Ta3N5 (Cmcm), +4.5% shear strain between [001] and [010] by HSE06 -> calculated direct gap E_g,dir 2.428 eV